Q: What does DFT (PBEsol) give for SiO₂(101)-supported In_6 (α-cristobalite phase, 2.4 –OSiMe3 and 2.4 –OH per nm² of surface) (lowest-energy isomer identified, without surface reaction) (remark: the same calculation in r2SCAN+rVV10 missed its lab check; may include a change of the surface itself)?
A: The binding energy per atom relative to free atoms (positive = bound) is 1.75 eV and the reaction energy for dissociation into adsorbed fragments of 3 and 3 atoms is 3.43 eV.